## monolayer GaSe on a polar monolayer of α-In2Se3-type Ga2Se3, 1×1 on 1×1 cells, the polar layer strained to fit, as the polar layer's dipole switches from away from GaSe to toward it
r²SCAN+rVV10 results
remark: not checked against measurements
ΔE/A: 0.79 meV Å⁻²
change in the vacuum-to-vacuum electrostatic potential difference, Δ(φ$_{above}$ − φ$_{below}$): 2.522 V
ΔVBO (GaSe VBM − polar-layer VBM): -1.200 eV
shift in mean atomic-site electrostatic potential of GaSe with respect to that of the polar layer: 1.229 V

## H$_{2}$ over fluorinated m-HfO$_{2}$(001) (7.6 F_br per nm²), not dissociated, surface concentration 0.95E14 cm-2
HSE06-D3//r²SCAN+rVV10 results
remark: not checked against measurements; one of several forms of this termination; the surface is metastable, as it has a lower form
electronic adsorption energy ΔE$_{ads}$, exothermic negative: -0.21 eV

## interstitially incorporated Ag in amorphous Ti$_{42}$C$_{17}$N$_{41}$, optimized from starting points in the largest free-volume pockets, avg. over sites
PBEsol on r²SCAN geometries results
remark: the same calculation in r2SCAN missed its lab check; a learned potential made the glass; the glass settled further at some sites; single hops understate the barrier to diffusion
activation energy of the lowest-barrier elementary jump: 0.97 eV
E$_{sol}$ at the saddle point of the easiest hop, referenced to bulk Ag: 2.22 eV

## isolated neutral K–Nb atom pair, lowest-energy electronic solution found, vs. two non-interacting atoms
scalar-relativistic LDA results
remark: not checked against measurements
V(r = 0.25 Å): 8347.3 eV
V(r = 0.3 Å): 5504.7 eV
V(r = 0.35 Å): 3835.1 eV
V(r = 0.4 Å): 2662.4 eV
V(r = 0.45 Å): 1895.7 eV
V(r = 0.5 Å): 1394.6 eV

## aluminum nitride, $\mathrm{Sr_{Al}}$ defect, ground-state structure at each charge state q
DFT (r2SCAN) results
remark: not checked against measurements
defect relaxation volume for q = 0: 16.2 Å^3
dE_f/dε for biaxial strain in the (001) plane, tension positive, q = 0: -349 meV/%
lowest slope of formation energy vs. tensile strain among defect orientations, uniaxial stress along [100], charge 0: -132 meV/%
strain sensitivity of the defect formation energy under [100] uniaxial tensile stress, signed maximum over orientations (q = 0): -109 meV/%

## amorphous Si3N4 with 4.3 NH2 and 4.3 NH per nm², etch step (*N)2SiF2 + H2O(g) → (*N)SiF2(OH) + *NH (H2O breaking the Si-N back bond; once the site has reacted with 1 HF; the site also has a dative bond to *NH), at the Si that starts bonded to F at 1.64, F at 1.68, N at 1.86, N at 1.96 and N at 1.97 Å, whose 1.96 Å bond breaks, 1.16 nm² cell
rev-vdW-DF2//r²SCAN+rVV10 results
remark: not checked against measurements; one patch of a glass that a learned potential made; one site of one small amorphous model; other bonds change too; the surface is metastable, as it has a lower form
reaction energy at the most favourable site found (product relative to separated reactants): -3.56 eV

## H/Si(100)-(2×1) (1 H per dimer atom, then H → F at 6.8 nm⁻²), recoil ejection of F from the surface, PKA: outermost F with 1 F–Si bond to the surface, E$_{PKA}$ = 6.914 eV, direction: outward normal, cell: 1.18 nm², temperature: 0 K, one trajectory
r²SCAN molecular dynamics results
outward normal displacement of F at t = 6.73 fs: 0.53 angstrom
outward normal displacement of F at t = 14.88 fs: 1.06 angstrom
outward normal displacement of F at t = 25.39 fs: 1.58 angstrom
outward normal displacement of F at t = 36.53 fs: 2.01 angstrom
outward normal displacement of F at t = 53.04 fs: 2.52 angstrom
outward normal displacement of F at t = 72.19 fs: 3.02 angstrom

## Hf$_{0.25}$Zr$_{0.75}$O$_{2}$ (monoclinic, P21/c), σ = 0, single SQS configuration, Zr$_{24}$Hf$_{8}$O$_{64}$
r²SCAN+rVV10 results
mean strain-clamped static permittivity, electronic plus ionic: 19.1
smallest principal static relative permittivity, strain-clamped: 15.6
intermediate principal value of the clamped static dielectric tensor: 20.0
highest principal static k value at fixed strain: 21.8

## an O vacancy in amorphous In-Zn oxide (In:Zn = 1:1), 162-atom sample no. 7, Fermi level at the conduction band minimum, against ½O2
HISS results
remark: a learned potential made the glass; not checked against measurements
formation energy at the most stable site in charge state +2: 2.25 eV
formation energy at the most stable site in charge state 0: 2.62 eV

## GeBr$_{4}$ adsorbed on the α-cristobalite SiO$_{2}$ (101) surface (4.9 single silanols nm⁻²), not dissociated, surface concentration 0.61E14 cm-2
ωB97M-V//r²SCAN+rVV10 results
remark: the same calculation in r2SCAN+rVV10 missed its lab check
electronic adsorption energy ΔE$_{ads}$, exothermic negative: -0.55 eV

## reaction Rh(Me-amd)(CO)2* → Rh(Me-amd)(CO)* + CO* on Al/Rh-terminated RhAl(110), Me-amd: N,N'-dimethylacetamidinate
harmonic transition-state theory on rev-vdW-DF2 results
remark: this method missed its lab check on barriers
log10 of the rate constant of the forward reaction in s⁻¹ at 200 °C: 8.4
log10 of the rate constant of the forward reaction in s⁻¹ at 300 °C: 9.3
log10 of the rate constant of the forward reaction in s⁻¹ at 400 °C: 10.0
log10 of the reverse reaction rate per site in s⁻¹ at unit coverages and 300 °C: 2.8
log10 of the reaction probability per gas-surface collision at 300 °C: 0.0

## amorphous Ga$_{2}$O$_{3}$, O atom (neighbours Ga at 1.87 Å (which has 3 O), Ga at 1.87 Å (4 O), Ga at 1.94 Å (5 O); 2.42 Å from the defect) at an O vacancy (charge 0; the missing O was bonded to 3 Ga; nearest metals Ga at 1.3 Å, Ga at 1.7 Å, Ga at 3.0 Å, Ga at 3.2 Å and Ga at 3.3 Å)
LAK ΔSCF on r²SCAN geometries results
remark: not checked against measurements; a learned potential made the glass; includes a lasting rearrangement of the glass
O 1s core-level binding energy shift relative to the O average in the defect-free film: 0.49 eV